crystal	space group	system	method	remark	result
C	Fd-3m	Al on C's site next to S on C's site, charge +1, atom: Al with 6 C at 1.73 to 2.16 Å and 1 S at 2.06 Å, part of the defect	r²SCAN ΔSCF	such values missed their lab check, which had only other elements; one k-point can split like atoms by about 0.3 eV	Al 2p XPS chemical shift vs. Al on the C site (q = -1) 3.32 eV; Al 2p initial-state CLS vs. Al_C (q = -1) 3.30 eV; final-state contribution to the Al 2p core-level shift relative to Al on the C site in charge state -1 0.02 eV
Si3N4/Al0.25Ga0.75N stack with interfaces on the polar Al0.25Ga0.75N faces	-	Al atom (bonded to 1 H at 1.75 Å and 4 N at 1.93 to 2.00 Å; bonded to the added H; 3.2 Å into the Al0.25Ga0.75N from the interface at the metal face (0001) of Al0.25Ga0.75N) at interstitial H (charge -1; 2.6 Å into the Al0.25Ga0.75N from the interface at the metal face (0001) of Al0.25Ga0.75N) in a stack	PBEsol ΔSCF on HSE06 geometries	atoms' shifts narrowly missed their lab check; one small model of the interface; the frozen core made Al's shifts 12% off in test molecules	Al 2p CLS vs. the mean BE in the defect-free Al0.25Ga0.75N interior -0.74 eV; Al 2p binding energy shift due to initial-state effects, relative to the line averaged over the Al0.25Ga0.75N interior before the defect is introduced -0.64 eV; core-hole relaxation part of the Al 2p chemical shift with respect to the mean line inside the defect-free Al0.25Ga0.75N -0.10 eV
heterostructure of Al2O3 on 4H-SiC with (0001) substrate orientation	-	Al atom (bonded to 1 H at 1.76 Å and 4 O at 1.78 to 1.96 Å; bonded to the added H; 1.6 Å into the amorphous Al2O3 from the interface at the Si face (0001) of 4H-SiC) at interstitial H (charge -1; 2.8 Å into the amorphous Al2O3 from the interface at the Si face (0001) of 4H-SiC) in a stack	HSE06 ΔSCF	atoms' shifts narrowly missed their lab check; one small model of the interface; includes a wider rearrangement of the stack; atoms move off their sites; the frozen core made Al's shifts 12% off in test molecules	XPS binding-energy shift of Al 2p from the same atom's defect-free value -1.12 eV
rhombohedral LaAlO3	R-3c	Zn on Al's site, charge -1, atom: Al with 6 O at 1.83 to 1.92 Å, 3.8 Å from the defect	HSE06 ΔSCF on r²SCAN geometries	such values missed their lab check, which had only other elements	Al 2p core-level shift relative to the perfect crystal -0.28 eV
wurtzite AlN	P63mc	Y on Al's site next to interstitial H, charge -1, atom: Al with 1 H at 1.76 Å and 4 N at 1.88 to 1.96 Å, 1.8 Å from the defect	r²SCAN ΔSCF	such values missed their lab check, which had only other elements	Al 2p core-level shift relative to the perfect crystal -0.81 eV; Al 2p initial-state CLS vs. defect-free bulk -0.72 eV; ΔEB(Al 2p) due to final-state effects (vs. the pristine host) -0.09 eV
alpha-Al2O3	R-3c	La on Al's site next to interstitial O, charge -2, atom: Al with 6 O at 1.86 to 1.92 Å, 3.3 Å from the defect	PBEsol ΔSCF on r²SCAN geometries	such values missed their lab check, which had only other elements	Al 2p core-level shift relative to the perfect crystal -0.93 eV
a-Al2O3-coated a-In3GaZn2O8	-	Al atom (bonded to 5 O at 1.75 to 1.91 Å; 2.3 Å from the defect's centre; 5.3 Å into the amorphous Al2O3 from the interface) at interstitial H (charge +1; 3.6 Å into the amorphous Al2O3 from the interface) in a stack	HSE06 ΔSCF	atoms' shifts narrowly missed their lab check; one small model of the interface; includes a wider rearrangement of the stack; the frozen core made Al's shifts 12% off in test molecules	ΔEB(Al 2p) referenced to the average line position inside the a-Al2O3 layer without the defect 0.11 eV
wurtzite GaN	-	defect pair of Al substituting for Ga and F substituting for N, charge 0, atom: Al with 1 F at 1.75 Å and 3 N at 1.85 to 1.86 Å, part of the defect	PBEsol ΔSCF on r²SCAN geometries	such values missed their lab check, which had only other elements	Al 2p XPS chemical shift vs. Al on the Ga site (q = 0) 0.53 eV
a-Al2O3-coated a-InGaZnO4	-	Al atom (bonded to 5 O at 1.80 to 2.00 Å; bonded to the added O; 3.5 Å into the amorphous Al2O3 from the interface) at interstitial O (charge -2; 1.8 Å into the amorphous Al2O3 from the interface) in a stack	HSE06 ΔSCF	atoms' shifts narrowly missed their lab check; one small model of the interface; includes a wider rearrangement of the stack; atoms move off their sites; the frozen core made Al's shifts 12% off in test molecules	XPS binding-energy shift of Al 2p from the same atom's defect-free value -0.21 eV
a-Al2O3-coated a-InGaZn4O7	-	Al atom (bonded to 4 O at 1.74 to 1.89 Å; 2.6 Å from the defect's centre; 2.2 Å into the amorphous Al2O3 from the interface) at interstitial O (charge 0; 1.4 Å into the amorphous Al2O3 from the interface) in a stack	HSE06 ΔSCF	atoms' shifts narrowly missed their lab check; one small model of the interface; includes a wider rearrangement of the stack; atoms move off their sites; the frozen core made Al's shifts 12% off in test molecules	ΔEB(Al 2p) referenced to the average line position inside the a-Al2O3 layer without the defect 0.90 eV
hexagonal La2O3	P-3m1, #164	defect pair of Al substituting for La and Si substituting for La, charge -1, atom: Al with 4 O at 1.76 to 1.81 Å, part of the defect	HSE06 ΔSCF on r²SCAN geometries	such values missed their lab check, which had only other elements	Al 2p XPS chemical shift vs. Al on the La site (q = 0) -0.30 eV
α-quartz SiO2	-	defect pair of Al substituting for Si and a Cu interstitial, charge 0, atom: Al with 4 O at 1.70 to 1.78 Å, part of the defect	PBEsol ΔSCF on r²SCAN geometries	such values missed their lab check, which had only other elements	Al 2p XPS chemical shift vs. Al on the Si site (q = -1) 1.42 eV
HfZrO4	Pc	Al on Hf's site next to W on Hf's site, polar orthorhombic phase, Hf and Zr in alternate (001) planes, charge +1, atom: Al with 6 O at 1.89 to 2.14 Å, part of the defect	HSE06 ΔSCF on r²SCAN geometries	such values missed their lab check, which had only other elements	Al 2p XPS chemical shift vs. Al on the Hf site (q = -1) 0.08 eV
monoclinic HfO2(001) film with Ti3AlC(001) top and bottom electrodes	-	Al atom (bonded to 1 O at 1.87 Å and 7 Ti at 2.74 to 3.10 Å; 3.2 Å from the defect's centre; in the electrode's outer plane) at La on Ti's site (0.5 Å outside the electrode's outer plane) in a stack	r²SCAN ΔSCF	atoms' shifts narrowly missed their lab check; one small model of the interface; atoms move off their sites; the stack's own moments are left out; the frozen core made Al's shifts 12% off in test molecules	Al 2p core-level shift (CLS) referenced to the mean binding energy within the electrode in the absence of the defect 0.35 eV
cubic Y2O3	-	defect pair of Al substituting for Y and N substituting for O, charge -1, on the Y site with 6 O at 2.25 to 2.33 Å, atom: Al with 3 O at 1.87 to 1.94 Å and 1 N at 1.91 Å, part of the defect	HSE06 ΔSCF on r²SCAN geometries	such values missed their lab check, which had only other elements	Al 2p XPS chemical shift vs. Al on the Y site (q = 0) -0.90 eV
4H-SiC	P63mc	Al on Si's site next to Cl on C's site, 4H polytype, charge -2, on the C site with 4 Si at 1.88 to 1.90 Å and the Si site with 4 C at 1.88 to 1.89 Å, atom: Al with 3 C at 1.92 to 1.93 Å and 1 Cl at 2.23 Å, part of the defect	HSE06 ΔSCF on r²SCAN geometries	such values missed their lab check, which had only other elements	Al 2p XPS chemical shift vs. Al on the Si site (q = -1) 0.72 eV
Al2O3/Al0.25Ga0.75N(0001)	-	Al atom (bonded to 1 O at 1.81 Å and 3 N at 1.89 to 1.91 Å; bonded to the added O; 1.7 Å into the Al0.25Ga0.75N from the interface at the N face (000-1) of Al0.25Ga0.75N) at an N dangling bond (backed by two Ga and one Al) with O in place of the N (charge 0; 1.2 Å into the Al0.25Ga0.75N from the interface at the N face (000-1) of Al0.25Ga0.75N) in a stack	PBEsol ΔSCF on HSE06 geometries	atoms' shifts narrowly missed their lab check; one small model of the interface; the glass has partly ordered; the frozen core made Al's shifts 12% off in test molecules	XPS binding-energy shift of Al 2p from the same atom's defect-free value 0.23 eV; initial-state contribution to the Al 2p core-level shift relative to the same atom without the defect 0.18 eV; final-state relaxation contribution to the Al 2p BE shift vs. the same atom with no defect 0.05 eV
amorphous Al2O3 on β-Ga2O3(-201)	-	Al atom (bonded to 4 O at 1.73 to 1.78 Å; 2.2 Å from the defect's centre; 2.9 Å into the amorphous Al2O3 from the interface) at an O vacancy (charge +2; 1.0 Å into the amorphous Al2O3 from the interface) in a stack	HSE06 ΔSCF	atoms' shifts narrowly missed their lab check; one small model of the interface; the glass has partly ordered; the frozen core made Al's shifts 12% off in test molecules	XPS binding-energy shift of Al 2p from the same atom's defect-free value 1.11 eV